At the ωB97X-D3(BJ) level, the gas-phase adduct of TaCl5 with H2O2 preceding protonolysis to Ta(OOH)Cl4 and HCl (multiplicity = 1) shows a Ta-Cl distance (bond that the reaction breaks) of 2.36 Å, a Ta-Cl Mayer bond order (bond that the reaction breaks) of 1.01, a H-O distance (bond that the reaction breaks) of 0.98 Å, a H-O Mayer bond order (bond that the reaction breaks) of 0.93, a Ta-O distance (bond that the reaction forms) of 2.33 Å and a Ta-O Mayer bond order (bond that the reaction forms) of 0.36. According to ωB97X-D3(BJ), the pre-abstraction complex for AlH(CH3)2 + NH2 → Al(CH3)2 + NH3 (gas phase) (spin doublet) has an entropy at 298 K and 1 bar relative to the separated reactants of -152.0 J/(mol K), a Al-N distance (additional bond between the two reactants) of 1.87 Å, a Al-N Mayer bond order (additional bond between the two reactants) of 0.89, a total Hirshfeld charge on the first reactant's atoms of 0.00 e and a net spin population on the first reactant's atoms of 0.50.